Formula	System	Method	Remark	Transition level above valence band of GaN (+4/+2) [eV]
O vacancy with 2 H atoms added near the interface between SiO2 and the polar faces of GaN	interface 1 between GaN (Ga face, (0001)) and amorphous SiO2, 0.7 Å into the SiO2	HISS	one site in one model; the passivant doesn't stay bonded at the defect; the same calculation in HSE06 missed its lab check	0.88